DFT results

| Formula | Space group | Case | Functional | Result |
|---|---|---|---|---|
| HfZr2RuN2 | Amm2 | - | SevenNet-l3i5 (machine-learned potential) | cell volume per atom 14.8 Å^3/atom |
| Ru4Co | R-3m | -1.2% (0001) biaxial strain | DFT-PBE | DOS near EF (about ±0.2 eV) 1.259 states/eV per atom; spin polarization around the Fermi energy -5.99 %; highest spin magnetic moment among all atomic sites 1.409 Bohr magnetons; ΔE vs. the undeformed cell 8.096 meV per atom; mean in-plane stress σ∥ (positive = tensile) -8.358 GPa |
| CoCu | Cmme | - | DFT-PBE | cell volume per atom 11.6 Å^3/atom |
| Fe8Co7Ni | P4/mmm | -1% biaxial strain in the (001) plane | DFT-PBE | net spin moment 2.17 μB per atom |
| ordered Cd0.8Zn0.2Te | Imm2 | - | DFT-PBE | effective mass of electrons 0.06 m0 |
| Pt3Ni4 | Cm | FM spin arrangement | LDA (VWN) | calculated bandgap energy 0.00 eV |
| ordered Ge0.4Si0.6C | P3m1 | - | DFT-PBEsol | calculated bandgap energy 1.71 eV |
| HfTa3Si4 | Pm | - | DFT-PBEsol | avg. NN distance at the Ta site (7 neighbors) 2.646 Å |